an O vacancy with added 2 H near the interface of amorphous SiO2 on amorphous InGaZnO4 (model 2), 1.7 Å into the amorphous SiO2 from interface 1; HSE06 (remark: one site in one model; the passivant doesn't stay bonded at the defect; its depth differs with its charge); net spin moment (charge state +2): 0.00 μB
Ru-for-Se substitution in a freestanding 2H-phase WSe2 monolayer; HSE06 (remark: such sites, shapes and spins missed their lab check); net spin moment (charge -1): 1 μB; distance from the Ru atom to its nearest neighbour, W (charge -1): 2.53 Å; Bader charge of the Ru atom (charge -1): -0.24 e
interstitial H near SiO2 on the (0001) and (000-1) faces of 4H-SiC, 4.1 Å into the amorphous SiO2 from interface 2, the C face, (000-1), of 4H-SiC against SiO2, bonded to 1 O at charge +1, bonded to 1 Si at charge -1; HSE06 (remark: one site in one model); net spin moment (charge state +1): 0.00 μB; length of the H atom's shortest bond, to O (charge state +1): 0.989 Å; intrinsic atomic orbital (IAO) charge of the H atom (charge state +1): 0.43 e
free-standing single layer of 1T-HfSe2 with one adsorbed hafnium atom; HSE06 (remark: such sites, shapes and spins missed their lab check); net spin moment (charge +2): 2 μB; net spin moment (charge 0): 2 μB; net spin moment (charge -1): 1 μB; net spin moment (charge -2): 0.0 μB
interstitial H near the interface of amorphous Al2O3 on amorphous InGa3Zn2O8, 1.5 Å into the amorphous InGa3Zn2O8 from interface 2, bonded to 1 O at charge +1, bonded to 1 Al + 1 Zn at charge -1; HSE06 (remark: one site in one model); net spin moment (charge state +1): 0.00 μB; length of the H atom's shortest bond, to O (charge state +1): 0.965 Å; intrinsic atomic orbital (IAO) charge of the H atom (charge state +1): 0.38 e
one F atom on free-standing monovacancy (V_C) graphene, where it lands; rev-vdW-DF2 on r2SCAN+rVV10 geometries; net spin moment: 0.00 μB
oxygen vacancy near the a-Al2O3/a-InGaZnO4 interface, 2.4 Å into the amorphous InGaZnO4 from interface 1, at a site bonded to 2 Ga + 1 Zn; HSE06 (remark: one site in one model); net spin moment (charge state +1): 1 μB; shortest distance across the vacancy, Ga-Zn (charge state +1): 2.95 Å; largest Hirshfeld spin of one atom, on Ga (charge state +1): 0.29 μB
oxygen vacancy near the a-HfO2/a-SiO2 interface, 3.1 Å into the amorphous SiO2 from interface 1, at a site bonded to 2 Si; HSE06 (remark: one site in one model); net spin moment (charge state +2): 0.00 μB; shortest distance across the vacancy, Si-Si (charge state +2): 4.19 Å
adatom of H on free-standing monolayer MoS2 (2H) under 2% biaxial compression; HSE06 (remark: such sites, shapes and spins missed their lab check); net spin moment (charge +1): 0.0 μB; distance from the H atom to its nearest neighbour, S (charge +1): 1.35 Å; height of the H atom above the sheet's outer atomic plane (charge +1): 1.26 Å; Bader charge of the H atom (charge +1): 0.11 e; net spin moment (charge 0): 1 μB; distance from the H atom to its nearest neighbour, S (charge 0): 1.39 Å
O on S's site in free-standing monolayer 1T-SnS2; HSE06 (remark: such sites, shapes and spins missed their lab check); net spin moment (charge +2): 0.0 μB; distance from the O atom to its nearest neighbour, Sn (charge +2): 2.13 Å; Bader charge of the O atom (charge +2): -1.25 e; net spin moment (charge 0): 0.0 μB; distance from the O atom to its nearest neighbour, Sn (charge 0): 2.15 Å; Bader charge of the O atom (charge 0): -1.27 e
oxygen vacancy near the a-HfO2/a-Al2O3 interface, 1.9 Å into the amorphous Al2O3 from interface 2, at a site bonded to 3 Al + 1 Hf; HSE06 (remark: one site in one model); net spin moment (charge state 0): 0.00 μB; shortest distance across the vacancy, Al-Al (charge state 0): 2.49 Å
an O vacancy with added 2 H near the interface of amorphous Al2O3 on amorphous InGaZn4O7, 1.9 Å into the amorphous Al2O3 from interface 1; HSE06 (remark: one site in one model; the passivant doesn't stay bonded at the defect; its depth differs with its charge); net spin moment (charge state +4): 0.00 μB
interstitial O atom in the vicinity of the a-HfO2/a-In3GaZn2O8 interface, 5.9 Å into the amorphous HfO2 from interface 1, bonded to 2 Hf + 1 O at charge +2, bonded to 3 Hf at charge -2; HSE06 (remark: one site in one model); net spin moment (charge state -1): 1 μB; length of the O atom's shortest bond, to Hf (charge state -1): 2.038 Å; intrinsic atomic orbital (IAO) charge of the O atom (charge state -1): -0.63 e; largest Hirshfeld spin of one atom, on O (charge state -1): 0.57 μB
H interstitial close to the Si(001)/Si3N4 interface, 1.3 Å into the amorphous Si3N4 from interface 2, bonded to 1 N at charge +1, bonded to 1 Si at charge -1; HSE06 (remark: one site in one model; its depth differs with its charge); net spin moment (charge state -1): 0.00 μB; length of the H atom's shortest bond, to Si (charge state -1): 1.463 Å; intrinsic atomic orbital (IAO) charge of the H atom (charge state -1): -0.18 e
Si vacancy with added 3 H near the interface of HfO2/SiO2 on Si0.75Ge0.25(001) strained to Si, 3.1 Å into the Si0.75Ge0.25 from interface 1, the upper (001) face of Si0.75Ge0.25 against SiO2; HSE06 (remark: one site in one model); net spin moment (charge state -1): 0.00 μB
near-interfacial V_O defect with one N atom added, a-Al2O3 on a-SiO2, 1.2 Å into the amorphous Al2O3 from interface 1; HSE06 (remark: one site in one model); net spin moment (charge state +2): 1 μB; length of the N atom's shortest bond, to O (charge state +2): 1.369 Å; intrinsic atomic orbital (IAO) charge of the N atom (charge state +2): -0.33 e; largest Hirshfeld spin of one atom, on N (charge state +2): 0.63 μB
N dangling bond (back-bonded to two Si atoms) with added H near the Si4O5N2/Si(001) interface, 4.5 Å into the amorphous Si4O5N2 from interface 2; HSE06 (remark: one site in one model); net spin moment (charge state 0): 0.00 μB
substitutional N on one Te site with an adjacent Te vacancy on the opposite side of free-standing monolayer 2H-MoTe2; HSE06 (remark: may be a broken-symmetry spin state; such sites, shapes and spins missed their lab check); net spin moment (charge -2): 3 μB
N vacancy near the Si3N4/polar-GaN interfaces, 1.4 Å into the GaN from interface 1, the Ga face, (0001), of GaN against Si3N4, at a site bonded to 4 Ga; HSE06 (remark: one site in one model); net spin moment (charge state +2): 1 μB; shortest distance across the vacancy, Ga-Ga (charge state +2): 3.36 Å; largest Hirshfeld spin of one atom, on Ga (charge state +2): 0.15 μB
ordinary near-interfacial Si–Si bond in a SiO2-on-Si0.75Ge0.25(001) stack (Si0.75Ge0.25 strained to a∥ = a_Si), 1.6 Å into the Si0.75Ge0.25 from interface 1, at a site bonded to 1 O + 3 Si; HSE06 (remark: one site in one model); net spin moment (charge state +1): 1 μB; shortest distance across the vacancy, Si-Si (charge state +1): 2.71 Å; largest Hirshfeld spin of one atom, on Si (charge state +1): 0.40 μB
oxygen vacancy with 2 incorporated hydrogen atoms near the interface of amorphous HfO2 on amorphous InGa3Zn2O8, 1.0 Å into the amorphous HfO2 from interface 1; HSE06 (remark: one site in one model; the passivant doesn't stay bonded at the defect); net spin moment (charge state +3): 1 μB; largest Hirshfeld spin of one atom, on Hf (charge state +3): 0.41 μB
an O vacancy near the interface of amorphous SiO2 on monolayer MoS2, 2.7 Å into the amorphous SiO2 from interface 1, at a site bonded to 2 Si; HSE06+D3(BJ) (remark: one site in one model); net spin moment (charge state +2): 0.00 μB; shortest distance across the vacancy, Si-Si (charge state +2): 5.41 Å
F substitutional at the Se site of freestanding single-layer InSe; HSE06 (remark: such sites, shapes and spins missed their lab check); net spin moment (charge +1): 0.0 μB; distance from the F atom to its nearest neighbour, In (charge +1): 2.37 Å; Bader charge of the F atom (charge +1): -0.83 e; net spin moment (charge 0): 1 μB; distance from the F atom to its nearest neighbour, In (charge 0): 2.17 Å; Bader charge of the F atom (charge 0): -0.83 e
N vacancy near the Si3N4/polar-Al0.25Ga0.75N interfaces, 1.2 Å into the amorphous Si3N4 from interface 1, the metal face, (0001), of Al0.25Ga0.75N against Si3N4, at a site bonded to 1 Ga + 2 Si; HSE06 (remark: one site in one model); net spin moment (charge state +2): 1 μB; shortest distance across the vacancy, Si-Ga (charge state +2): 2.97 Å; largest Hirshfeld spin of one atom, on Si (charge state +2): 0.34 μB